First-principles data

vacancy-compensated Gd-doped Pca2₁ HfO2, Gd on 12.5% of cation sites and vacancies on 3.12% of O sites, ε_xx = ε_yy = 0% referred to the polar phase's (111) plane, this phase's own lowest-energy orientation, one SQS realization, Hf28Gd4O62 by GGA-PBEsol (remark: not checked against measurements) -> energy relative to the polar Pca21 film 0.0 meV per formula unit
antipolar orthorhombic (Pbca) Hf0.5Zr0.5O2 with Ga on 12.5% of the cation sites and compensating vacancies on 3.12% of the O sites, clamped to the polar phase's (001) plane at -2% biaxial strain, in its own lowest orientation, one quasi-random Hf14Zr14Ga4O62 cell by HSE06 on r2SCAN+rVV10 geometries (remark: not checked against measurements) -> energy relative to the polar Pca21 film 2.9 meV per formula unit
P21/c HfO2 with 6.25% of the cations replaced by Sn, ε_xx = ε_yy = +2% referred to the polar phase's (001) plane, this phase's own lowest-energy orientation, one SQS realization, Hf30Sn2O64 by LDA (remark: not checked against measurements) -> energy relative to the polar Pca21 film -76.6 meV per formula unit
vacancy-compensated Y-doped Pca2₁ ZrO2, Y on 12.5% of cation sites and vacancies on 3.12% of O sites, ε_xx = ε_yy = 0% referred to the polar phase's (001) plane, this phase's own lowest-energy orientation, one SQS realization, Zr28Y4O62 by HSE06 on r2SCAN+rVV10 geometries (remark: not checked against measurements; a more distorted form of the stress-free polar phase is lower) -> energy relative to the polar Pca21 film 0.0 meV per formula unit
centrosymmetric orthorhombic (Pbcn) HfO2 with Sc dopants on 6.25% of the metal sites and dopant-compensating vacancies on 1.56% of the O sites, ε_xx = ε_yy = -2% referred to the polar phase's (001) plane, this phase's own lowest-energy orientation, one SQS realization, Hf30Sc2O63 by GGA-PBEsol (remark: not checked against measurements) -> energy relative to the polar Pca21 film 46.8 meV per formula unit
monoclinic (P21/c) HfO2 with Y on 6.25% of the cation sites and compensating vacancies on 1.56% of the O sites, clamped to the polar phase's (111) plane at +1% biaxial strain, in its own lowest orientation, one quasi-random Hf30Y2O63 cell by r2SCAN+rVV10 (remark: not checked against measurements) -> energy relative to the polar Pca21 film 31.2 meV per formula unit